Calculated properties

- Tl₃BiTe (P2₁/m, monoclinic): r²SCAN bulk modulus 19 GPa
- CdI2-type nickel dioxide: r²SCAN+U bulk modulus 64 GPa
- kesterite Ag₂ZnSiS₄: HSE06 calculated least direct gap 3.02 eV; vs measured: Ag2ZnSiS4 (monoclinic, Pc): band gap = 3.28 eV (direct)
- Hf3AlC (Cmcm), (130) surface: r²SCAN work function 3.96 eV
- Sc₄ZnAl₃(2 1 1) surface (Im3̄m, cubic): r²SCAN surface energy 1.55 J/m2
- MnGaGe (P4/nmm): r²SCAN shear modulus 44 GPa, Young's modulus 110 GPa
- double perovskite La₂MnTiO₆: r²SCAN largest atomic moment 4.09 μB, magnetisation 0.00 T, lead of parallel spins over the best other order -9 meV per magnetic atom
- Ni₅Os₂(3 1 2̄) surface (C2/c, monoclinic), without spin polarization: r²SCAN surface energy 2.62 J/m2
- YSc2S3 (P-3m1): isotropic Eliashberg theory in r²SCAN superconducting temperature by isotropic Eliashberg theory 7.0 K
- YInSe₃ (Pnma, orthorhombic), wavelength: 670, thickness: 2000, diameter: 20, bias: 3, gap: HSE06, bands: semilocal: AMSET (on r²SCAN's bands) mobility of electrons in the photodiode 51.8 cm²/(V s), mobility of holes in the photodiode 7.6 cm²/(V s)
- alpha-SrSiO3 (C2/c): G0W0 from r²SCAN (with r²SCAN's spin-orbit coupling added) calculated least direct gap by G0W0 with spin-orbit coupling 7.89 eV, calculated excess of the least direct gap over the band gap by G0W0 with spin-orbit coupling 0.06 eV
- Li₂SnN₂ (P3̄m1, trigonal): r²SCAN shear modulus 98 GPa, Young's modulus 234 GPa
- Sr₃MgGeN₄ (Pnna, orthorhombic): r²SCAN formation energy -0.85 eV/atom
- Ca₂N (dicalcium nitride) (R3̄m, rhombohedral): r²SCAN phonon-limited resistivity at 300 K along the best direction 6.70 μΩ cm
- HfZr₂(112̄0) surface (P6/mmm, hexagonal): r²SCAN surface energy 1.96 J/m2
- LiNiPO4 (Pnma): r²SCAN+U density 3.88 g/cm³, energy above competing phases -14 meV/atom
- Mg14CdZnO16 (I4/mmm): r²SCAN lattice thermal conductivity in its best direction at 300 K by the Boltzmann equation in r2SCAN 16.10 W/(m K)
- LaCr3(BO3)4 (R32): r²SCAN+U density 4.40 g/cm³, energy above competing phases 8 meV/atom
- BaRh (Cmcm): r²SCAN+rVV10 net magnetic moment 0.00 μB/atom
- Ho₅NiPb₃ (P6₃/mcm, hexagonal): r²SCAN (remark: 4f moments left out) net magnetic moment 0.00 μB/atom
- defect chalcopyrite zinc aluminum telluride: r²SCAN+rVV10, harmonic lowest phonon among the waves that double the cell (negative if imaginary) by r2SCAN 39 cm⁻¹, highest phonon at Γ without the LO shift by r2SCAN 330 cm⁻¹, lowest optical phonon at Γ (negative if imaginary) by r2SCAN 64 cm⁻¹, mean phonon frequency by r2SCAN 160 cm⁻¹, zero-point energy by r2SCAN 29.8 meV per atom, ratio of the lowest phonon gap's upper edge to its lower (1 if there is no gap) by r2SCAN 1.11
- ZrRhCu₂ (Pmmn, orthorhombic): r²SCAN+rVV10 plasma frequency along a 4.77 eV, plasma frequency along b 3.74 eV, plasma frequency along c 3.58 eV, highest plasma frequency of any direction 4.77 eV
- AgCuInGaTe₄ (I4̄, tetragonal): r²SCAN+rVV10 density 6.00 g/cm³, energy above competing phases 5 meV/atom, cohesive energy 3.19 eV/atom
- Mg2GeO4 (Pnma): r²SCAN+U net magnetic moment 0.00 μB/atom